At the RS-DDH level, Zn3PBrI2 [Pm] shows a calculated largest gap near E_F of 3.017 eV and a calculated electronic gap between occupied and empty levels of 3.017 eV.
At the HSE12 level, LiV3O8 [P21/m] shows a calculated largest gap near E_F of 3.442 eV and a calculated electronic gap between occupied and empty levels of 3.442 eV.
At the DFT (PBEsol) level, Ta on the Mg site (TaMg) in chalcopyrite magnesium germanium phosphide (10% Ta-doped) (remark: doubtful: the moment doesn't fit the electron count, so bands are partly filled on this k-mesh) shows a calculated largest gap near E_F of 0.518 eV and a calculated electronic gap between occupied and empty levels of 0.000 eV. Experimentally, undoped MgGeP2 (sphalerite, F-43m) has a band gap of 2.0 eV.
According to HSE06 hybrid DFT, Al substituting for Ga (site 2 of 8) in Ga8P5As3 [P3m1] (1 in 24) has a calculated largest gap near E_F of 1.743 eV and a calculated electronic gap between occupied and empty levels of 1.743 eV.
According to r2SCAN0, MnNiSe2O8 [P-3m1] (remark: not the ground state) has a calculated largest gap near E_F of 5.078 eV, a calculated electronic gap between occupied and empty levels of 5.078 eV and a highest spin magnetic moment among all atomic sites of 4.593 μB.
According to AM05, S on the O site (SO) (next to 1 Ti) in tetragonal BTO [P4mm] (16.7% S-doped) (remark: doubtful: the cell's symmetry or starting geometry may have kept it from a lower structure) has a calculated largest gap near E_F of 0.361 eV and a calculated electronic gap between occupied and empty levels of 0.361 eV. Measurements on undoped BaTiO3 (tetragonal, P4mm) find a band gap of 3.2 eV (approximate).
At the DFT (PBEsol) level, a neutral O monovacancy (VO) (next to 1 Li) in Mo3YLiO8 [P3m1] (simulation box of 26 atoms) shows a calculated largest gap near E_F of 0.659 eV and a calculated electronic gap between occupied and empty levels of 0.659 eV.
According to HSE06 hybrid DFT, Ge substituting for Al in KAlSiO4 [I-4] (1 in 4) has a calculated largest gap near E_F of 4.017 eV, a calculated electronic gap between occupied and empty levels of 1.305 eV, a total spin magnetic moment of the cell of 1 μB and a highest spin magnetic moment among all atomic sites of 0.296 μB.
According to r2SCAN meta-GGA, the neutral Cu interstitial (Cu_i) in ordered GaAs0.8Sb0.2 [I-4m2] (simulation box of 30 atoms) has a calculated largest gap near E_F of 0.520 eV and a calculated electronic gap between occupied and empty levels of 0.000 eV.
At the PBE0 level, a neutral P-on-Al antisite in Ga3Al2P3Sb2 [Cm] (30-atom cell) shows a calculated largest gap near E_F of 1.258 eV and a calculated electronic gap between occupied and empty levels of 1.258 eV.
At the DD-RSH-CAM level, C on the N site (CN) (site 2 of 3) in WYN3 [Pm] (1 in every 21 substituted) shows a calculated largest gap near E_F of 1.871 eV, a calculated electronic gap between occupied and empty levels of 1.871 eV, a total spin magnetic moment of the cell of 1 μB and a highest spin magnetic moment among all atomic sites of 0.365 μB.
At the HSE06 hybrid DFT level, C on the Ge site (CGe) (next to 4 Ge) in ordered Ge0.3Si0.7 [I-4m2] (1 in every 9 substituted) shows a calculated largest gap near E_F of 1.065 eV and a calculated electronic gap between occupied and empty levels of 1.065 eV. Experiment gives Ge0.3Si0.7 (alloy, amorphous) an optical gap of 1.5 eV (film, hydrogenated (a-SiGe:H), Tauc plot).